Calculated properties

We ran RPBE//rev-vdW-DF2 on the elementary step SiHCl2* + * → SiCl2* + H* on TaSi2(10-12) with Si termination and found that its energy barrier for the surface reaction from the adsorbed initial state is 0.22 eV.
We ran optB88-vdW//rev-vdW-DF2 on the reaction SiClOCH(CH3)2* → CH3CH(CH3)O* + SiCl* on Si-terminated C49-TiSi2(021) (axes a < c < b) (remark: the same calculation in rev-vdW-DF2 missed its lab check) and found that its energy barrier for the surface reaction from the adsorbed initial state is 0.44 eV.